First-principles data

Task: estimate the HSE result for tetragonal BaRh2GaAs (I4mm, tetragonal) (ε_biax = +0.5% in the (100) plane).
Answer: electronic density of states near the Fermi level (within about 0.2 eV) 0.202 states/eV per atom, ΔE vs. the undeformed cell 0.423 meV/atom and average in-plane stress (tensile positive) 0.634 GPa

Q: What does r²SCAN give for tetragonal NiAuSn (I4/mmm, tetragonal) (+0.75% [100] uniaxial strain)?
A: The electronic density of states near the Fermi level (within about 0.2 eV) is 0.643 states/eV per atom, the ΔE vs. the undeformed cell is 0.335 meV/atom and the σ (uniaxial, tension positive) is 0.757 GPa.